Calculated properties

crystal; symmetry; system; functional; average volume per atom [Å3/atom]
TiNiAs (titanium nickel arsenide); P-62m; -; r²SCAN; 13.7
Na4Pb5Mn2Te9 (sodium lead manganese telluride); I4/mmm; -; r²SCAN; 31.8
Zr5Os3C; P4/mmm; -; r²SCAN; 17.3
CsAlVF6 (cesium aluminum vanadium fluoride); Imma; -; PBE; 15.5
CrSI; P4_2/mmc; -; PBE; 24.8
V3W15P2 (vanadium tungsten phosphide); I-4m2; no spin; r²SCAN; 15.3
BC6; R-3m; -; r²SCAN; 5.9
V2TaC2P; P6_3/mmc; no spin; r²SCAN; 11.1